We ran SevenNet-l3i5 (machine-learned potential) on SrAlF6 (No. 225) (at the lattice parameters of CaAlF6) and found that its lowest optical phonon at the zone centre (negative if imaginary) is -109.7 cm⁻¹.